DFT results

orthorhombic SrCaPd2Ag2 [Imm2, #44]
functional: LAK
remark: doubtful: it includes the strain energy of another functional's geometry
mixing energy relative to CaPdAg and SrPdAg in the Imma structure: 1.157 meV atom⁻¹